DFT results

cubic TiNiSi (space group F-43m, No. 216)
functional: PBE
min. optical phonon freq. at Γ (imag. as negative): 292.8 cm-1

trigonal ordered Si0.5Ge0.5 (space group P3m1, No. 156), point defect Ge_Si^{×} (next to 1 Ge and 3 Si), simulation box of 24 atoms
functional: HSE06@PBE
theoretical maximum gap around the Fermi energy: 1.032 eV
theoretical energy gap between occupied and unoccupied states: 1.032 eV
measured: Si0.5Ge0.5 (alloy, amorphous): optical gap 1.43 eV (film, hydrogenated a-Si,Ge:H, about 50 at.% Ge, magnetron sputtered, Tauc plot)

Ga2AlP2Sb (space group Imm2), Pb substituting for Ga (next to 2 P and 2 Sb), under -2.25% of biaxial strain in the (001) plane ({001} on the underlying tetragonal axes), 1 in 10
functional: PBEsol
ΔE_sub: 1.93 eV

rhombohedral CuOsO3 (space group R-3c, No. 167)
functional: PBE
V/N: 10.6 Å³ per atom

InAl3O6 (space group R3)
functional: PBEsol
modulus of rigidity (Hill average): 116.2 GPa
VRH-averaged elastic modulus E: 295.3 GPa
c11: 408.0 GPa
c12: 161.5 GPa

Ge6SiC (space group P3m1), Ga substituting for Si, 1 in 4
functional: PBE
ΔE_sub: 0.27 eV

Ga3BP3Sb (space group Pmm2), Si substituting for P (site 3 of 3), 1 in 12
functional: optB88-vdW
density of electronic states g(E) within roughly 0.4 eV on either side of the Fermi level: 0.079 states/eV per atom

(11-20) rhombohedral ordered In0.5Al0.5Sb surface (space group R3m, No. 160), 9.0-Å-thick slab
functional: PBEsol
ionization energy: 4.77 eV

trigonal C5Si (space group P3m1, No. 156), point defect V_C^{×} (site 1 of 5), biaxial ε_∥ = +0.75% in (0001) ({111} in cubic indices), 54 atoms/cell
functional: PBEsol
theoretical maximum gap around the Fermi energy: 0.331 eV
theoretical energy gap between occupied and unoccupied states: 0.331 eV

nisbite (NiSb2), (010)-oriented surface, 6.4-Å-thick slab
functional: r2SCAN
density of electronic states g(E) within roughly 0.2 eV on either side of the Fermi level: 0.839 states/eV per atom

demicheleite-(I) (BiSI), point defect Se_I, on 1 of 8 sublattice sites
functional: LDA
remark: doubtful: it includes the strain energy of another functional's geometry
ΔE_sub: 2.04 eV

orthorhombic YTe3 (space group Cmcm, No. 63), ultrathin sheet, 2 layers thick
functional: rev-vdW-DF2
remark: doubtful
density of electronic states g(E) within roughly 0.2 eV on either side of the Fermi level: 0.242 states/eV per atom

rhombohedral ZrBe5 (space group R32, No. 155)
functional: PBE
bulk resistivity × MFP, c direction: 21.95 10⁻¹⁶ Ω m²

triclinic ordered InGa0.5Al0.5O3 (space group P1, No. 1), point defect Ga_In^{×} (4-fold site), simulation box of 30 atoms
functional: PBEsol
mean radial shift ⟨Δr⟩ of the defect's first neighbours (negative if inward): -0.141 Å
maximum host-atom displacement: 0.238 Å

3R-MoS2, ultrathin sheet, 1 monolayer
functional: non-SCC DFTB+LJ (tight binding)
electron effective mass m*: 0.61 m0

AlN (space group F-43m), (110) surface, 18.5 Å film
functional: PBE+D3(BJ)
CBM depth below vacuum: 2.71 eV
measured: AlN (wurtzite, P63mc): electron affinity 1.9 eV (298 K)